Simulation summary

amorphous In2O3, O atom (bonded to 3 In; 3.75 Å from the defect) at an O vacancy (charge +2; the missing O was bonded to 3 In; nearest metals In at 2.2 Å, In at 2.4 Å, In at 2.6 Å, In at 3.0 Å and In at 3.4 Å) / DFT (r2SCAN) (remark: not checked against measurements; a learned potential made the glass; without the cell's charged background, about 0.2 eV higher per unit of positive charge; with the core hole its sign may differ) / O 1s binding energy shift in the initial-state approximation, relative to the O mean in the pristine film: -0.21 eV / initial-state O 1s core-level shift (CLS) from the same atom's binding energy in the pristine structure: -0.07 eV
amorphous Ga-Zn oxide (Ga:Zn = 2:1), O atom (bonded to 2 Ga and 1 Zn; 2.99 Å from the defect) at an O vacancy (charge 0; the missing O was bonded to 3 Ga; nearest metals Ga at 1.5 Å, Ga at 1.9 Å, Ga at 2.2 Å, Ga at 3.1 Å and Zn at 3.4 Å) / DFT (r2SCAN) (remark: not checked against measurements; a learned potential made the glass; includes a lasting rearrangement of the glass; with the core hole its sign may differ) / O 1s binding energy shift in the initial-state approximation, relative to the O mean in the pristine film: 0.01 eV / initial-state O 1s core-level shift (CLS) from the same atom's binding energy in the pristine structure: -0.04 eV
amorphous Ga-Zn oxide (Ga:Zn = 1:2), O atom (bonded to 1 Ga and 3 Zn; 2.89 Å from the defect) at interstitial H (charge -1; as a hydroxyl; nearest metals Ga at 2.4 Å, Ga at 2.6 Å, Zn at 2.6 Å, Zn at 2.8 Å and Zn at 3.0 Å) / DFT (r2SCAN) (remark: not checked against measurements; a learned potential made the glass; metals trap two of the electrons, and in HSE06 such forms are almost never as stable as charge +1; without the cell's charged background, about 0.2 eV higher per unit of positive charge; with the core hole its sign may differ) / O 1s binding energy shift in the initial-state approximation, relative to the O mean in the pristine film: 0.47 eV / initial-state O 1s core-level shift (CLS) from the same atom's binding energy in the pristine structure: 0.19 eV
amorphous In-Ga-Zn oxide (In:Ga:Zn = 1:1:2), O atom (bonded to 1 In, 1 Ga and 1 Zn; 3.00 Å from the defect) at an O vacancy (charge +2; the missing O was bonded to 2 In and 1 Ga; nearest metals In at 2.3 Å, In at 2.3 Å, Ga at 3.2 Å, Ga at 3.3 Å and Ga at 3.3 Å) / DFT (r2SCAN) (remark: not checked against measurements; a learned potential made the glass; includes a lasting rearrangement of the glass; without the cell's charged background, about 0.2 eV higher per unit of positive charge; with the core hole its sign may differ) / O 1s binding energy shift in the initial-state approximation, relative to the O mean in the pristine film: 0.41 eV / initial-state O 1s core-level shift (CLS) from the same atom's binding energy in the pristine structure: 0.32 eV